## SnCd2SiAs4 in #82
r2SCAN+SOC results
remark: The undoped crystal's own electrons and holes change the coefficient by 10 μV/K or more up to 10¹⁸ per cm³ at 600 K and up to 10¹⁹ at 900 K, and the second set's often at heavier doping and lower temperature too. Those values hang on the gap, and on giving electrons and holes the same relaxation time. r2SCAN usually makes a gap too narrow. HSE06 gives these bands a gap of 0.89 eV
thermopower of the undoped material at 300 K assuming DOS-proportional scattering: -873 μV/K
thermopower of the undoped material at 600 K assuming DOS-proportional scattering: -413 μV/K
thermopower of the undoped material at 900 K assuming DOS-proportional scattering: -257 μV/K

## Ag2Li3Ge3 in #224
HSE06+SOC results
thermopower of the undoped material at 300 K assuming DOS-proportional scattering: -2 μV/K
thermopower of the undoped material at 600 K assuming DOS-proportional scattering: 7 μV/K
thermopower of the undoped material at 900 K assuming DOS-proportional scattering: 12 μV/K

## scandium sesquisulfide (Sc2S3) in #12
HSE06+SOC results
thermopower of the undoped material at 900 K assuming DOS-proportional scattering: -349 μV/K

## Au3Y3Sb4 in #220
HSE06+SOC results
thermopower of the undoped material at 600 K assuming DOS-proportional scattering: -712 μV/K
thermopower of the undoped material at 900 K assuming DOS-proportional scattering: -478 μV/K

## Mg2ZnN2 in C2/m
r2SCAN+SOC results
remark: The undoped crystal's own electrons and holes change the coefficient by 10 μV/K or more up to 10¹⁹ per cm³ at 900 K, and the second set's often at heavier doping and lower temperature too. Those values hang on the gap, and on giving electrons and holes the same relaxation time. r2SCAN usually makes a gap too narrow. HSE06 gives these bands a gap of 1.71 eV
thermopower of the undoped material at 600 K assuming DOS-proportional scattering: -801 μV/K
thermopower of the undoped material at 900 K assuming DOS-proportional scattering: -511 μV/K

## Cu2SiS3 in #36
r2SCAN+SOC results
thermopower of the undoped material at 900 K assuming DOS-proportional scattering: -174 μV/K

## Ni2SrS4 in #11
r2SCAN+SOC results
remark: The undoped crystal's own electrons and holes change the coefficient by 10 μV/K or more up to 10¹⁹ per cm³ at 600 K and up to 10²⁰ at 900 K, and the second set's often at heavier doping and lower temperature too. Those values, of which some even have their sign reversed, hang on the gap, and on giving electrons and holes the same relaxation time. r2SCAN usually makes a gap too narrow
thermopower of the undoped material at 600 K assuming DOS-proportional scattering: -598 μV/K
thermopower of the undoped material at 900 K assuming DOS-proportional scattering: -402 μV/K

## Ba3Te2S in #164
r2SCAN+SOC results
thermopower of the undoped material at 900 K assuming DOS-proportional scattering: -397 μV/K

## HgCdS2 in Pna21
r2SCAN+SOC results
remark: The undoped crystal's own electrons and holes change the coefficient by 10 μV/K or more up to 10¹⁹ per cm³ at 900 K, and the second set's often at heavier doping and lower temperature too. Those values hang on the gap, and on giving electrons and holes the same relaxation time. r2SCAN usually makes a gap too narrow. HSE06 gives these bands a gap of 1.33 eV
thermopower of the undoped material at 600 K assuming DOS-proportional scattering: -576 μV/K
thermopower of the undoped material at 900 K assuming DOS-proportional scattering: -371 μV/K

## Zn2Sr2O2TeS in #156
r2SCAN+SOC results
remark: The undoped crystal's own electrons and holes change the coefficient by 10 μV/K or more up to 10¹⁸ per cm³ at 900 K, and the second set's often at heavier doping and lower temperature too. Those values hang on the gap, and on giving electrons and holes the same relaxation time. r2SCAN usually makes a gap too narrow. HSE06 gives these bands a gap of 1.30 eV
thermopower of the undoped material at 600 K assuming DOS-proportional scattering: -360 μV/K
thermopower of the undoped material at 900 K assuming DOS-proportional scattering: -238 μV/K

## cubic caesium silver bismuth chloride
r2SCAN+SOC results
thermopower of the undoped material at 900 K assuming DOS-proportional scattering: 623 μV/K

## Re2Th2Si2C in #12
HSE06+SOC results
thermopower of the undoped material at 300 K assuming DOS-proportional scattering: 14 μV/K
thermopower of the undoped material at 600 K assuming DOS-proportional scattering: 2 μV/K
thermopower of the undoped material at 900 K assuming DOS-proportional scattering: -2 μV/K